First-principles data

According to rVV10, Sn₂Cu₂Ni₃Co (Fmmm) (remark: doubtful: it includes the strain energy of another functional's geometry) has a formation energy referenced to the P4/mmm phases of Ni₂CuSn and Co₂CuSn of -11.68 meV per atom.